DFT (PBEsol) run on SrCaPBr(110) (P4/mmm, #123), slab thickness = 9.2 Å finished: ionization potential (IP) = 3.3 eV
HSEsol run on indium antimonide (InSb), slab model of the (10-10) surface, ca. 12 Å thick, outermost antimony exchanged for phosphorus finished: ionization potential (IP) = 5.3 eV
HSE06@PBE run on CuPt-ordered InP0.5As0.5(11-20), slab thickness = 8.5 Å finished: ionization potential (IP) = 5.4 eV
DFT (PBEsol) run on tungsten disulfide (WS2), neutral W vacancy (V_W) in a sheet, cell size N_atoms = 36 finished: ionization potential (IP) = 5.6 eV
HSE06@PBE run on CsSbF6 (R-3), (11-20) surface, 8.2 Å film finished: ionization potential (IP) = 11.4 eV
HSE06@PBE run on HfO2, (010) film, about 8 Å thick finished: ionization potential (IP) = 4.9 eV
HSEsol run on geikielite (MgTiO3) (R-3), (0001) surface, 9.4 Å film finished: ionization potential (IP) = 5.2 eV
revPBE run on Cd2ZnS3 (C2), (100) surface, 18.0 Å film finished: ionization potential (IP) = 6.0 eV
DFT (PBE) run on rock-salt MgS (Fm-3m), (001) surface, 15.7 Å film finished: ionization potential (IP) = 5.5 eV
PW91 run on ordered MgS0.5Te0.5(010) (Cm, #8), slab thickness = 4.3 Å finished: ionization potential (IP) = 6.2 eV
HSE06@PBE run on As2S3 (P21/c), sheet, 2 layers finished: ionization potential (IP) = 6.3 eV
r2SCAN meta-GGA run on Cs3HF2(001) (Immm, #71), slab thickness = 12.8 Å finished: ionization potential (IP) = 3.3 eV